{"compound": "bare (100) face of TiN vs. amorphous HfO2 with 6.7 OH per nm²", "system": "initial uptake of MoO2Cl2 after the inhibitor (dimethylamino)trimethylsilane (100 Pa; a layer with a one-molecule gap in each cell wherever it stays), 10 Pa precursor partial pressure", "method": "transition-state theory on r2SCAN+rVV10 (no better than guessing on published processes)", "remark": "this method missed its lab check on sticking probabilities; first steps on ideal surfaces, not a film's selectivity; one patch of a glass that a learned potential made; this approach missed its lab check on selectivity", "decimal log of the ratio of uptake rates on TiN(100) and on HfO2 at 250 °C": 0.0}